DFT results

## SnGe5S2Te4 (Cm)
DFT-r2SCAN results
shortest distance from Te to its first shell of neighbours: 2.764 Å
longest distance from Te to its first shell of neighbours: 3.425 Å